First-principles data

r2SCAN predicts that YCa14Sr in Amm2 has a volume of 43.1 Å³/atom.
r2SCAN gives Ir3MgB2 in P6/mmm an electrons per atom (filled shells, Ir 5d) of 7.9, a band centre from the Fermi level (filled shells, Ir 5d) of -3.67 eV, an electrons per atom (filled shells, B 2p) of 2.6 and a band centre from the Fermi level (filled shells, B 2p) of -5.39 eV.